compound, case, theory, kinetic energy of the AlF along the normal (at 7.77 fs) [eV], kinetic energy of the AlF along the normal (at 15.92 fs) [eV], kinetic energy of the AlF along the normal (at 26.68 fs) [eV], kinetic energy of the AlF along the normal (at 37.68 fs) [eV], kinetic energy of the AlF along the normal (at 50.56 fs) [eV], kinetic energy of the AlF along the normal (at 65.28 fs) [eV]
clean Al(110) + 8.9 F/nm², "recoil ejection of AlF from the surface, kick along the outward normal to the group AlF as a whole, which has 4 Al-F and 1 Al-Al bonds to the surface and whose Al lies 1.43 Å below the highest atom, 0.90 nm² cell at 0 K, one trajectory after a recoil of 11.63 eV", r2SCAN molecular dynamics, 10.10, 7.44, 5.31, 4.09, 2.98, 2.07